First-principles data

Calculations on a single Pd adatom at a close-packed step of Al(100) with transition-state theory on RPBE with r2SCAN+rVV10's prefactor (remark: the same calculation in r2SCAN+rVV10 missed its lab check on barriers) yield a rate per path of hopping on the terrace (25 °C) of 7.7e-05 s⁻¹, a rate per path of hopping on the terrace (100 °C) of 0.17 s⁻¹, a rate per path of hopping on the terrace (250 °C) of 1100 s⁻¹ and a rate per path of hopping on the terrace (400 °C) of 140000 s⁻¹. Calculations on a single indium adatom at the B-type step edge, with its triangular microfacet, on rhodium (111) with transition-state theory on PBEsol (remark: the same calculation in r2SCAN+rVV10 missed its lab check on barriers) yield a rate per path of hopping on the terrace (25 °C) of 5.9e+10 s⁻¹. With transition-state theory on PBEsol with r2SCAN+rVV10's prefactor, we obtain for a single Sn adatom at a close-packed step of Ir(100) (remark: the same calculation in r2SCAN+rVV10 missed its lab check on barriers) a rate per path of hopping on the terrace (25 °C) of 0.31 s⁻¹, a rate per path of hopping on the terrace (100 °C) of 120 s⁻¹, a rate per path of hopping on the terrace (250 °C) of 110000 s⁻¹ and a rate per path of hopping on the terrace (400 °C) of 5e+06 s⁻¹. Calculations on a single Sb adatom at a close-packed step of Ag(100) with transition-state theory on RPBE with r2SCAN+rVV10's prefactor (remark: the same calculation in r2SCAN+rVV10 missed its lab check on barriers) yield a rate per path of hopping on the terrace (25 °C) of 0.79 s⁻¹, a rate per path of hopping on the terrace (100 °C) of 250 s⁻¹, a rate per path of hopping on the terrace (250 °C) of 180000 s⁻¹ and a rate per path of hopping on the terrace (400 °C) of 6.9e+06 s⁻¹.